First-principles data

According to r²SCAN molecular dynamics, the recoil ejection of OSiF2(OH) from the surface of α-cristobalite SiO$_{2}$(101) with 4.9 F per nm², further modified by adding HF (3.7 per nm²) (T = 0 K, supercell area 1.63 nm², one trajectory following a 12.48 eV outward normal recoil of the whole OSiF$_{2}$(OH) species, with its O atom 2.60 Å deeper than the topmost atom and 1 O–Si bond to the surface) has a kinetic energy of OSiF$_{2}$(OH) along the surface normal at t = 11.8 fs of 10.65 eV, a kinetic energy of OSiF$_{2}$(OH) along the surface normal at t = 22.3 fs of 8.35 eV, a kinetic energy of OSiF$_{2}$(OH) along the surface normal at t = 36.19 fs of 5.60 eV, a kinetic energy of OSiF$_{2}$(OH) along the surface normal at t = 53.39 fs of 2.94 eV, a kinetic energy of OSiF$_{2}$(OH) along the surface normal at t = 80.6 fs of 1.13 eV and a kinetic energy of OSiF$_{2}$(OH) along the surface normal at t = 116.47 fs of 0.96 eV.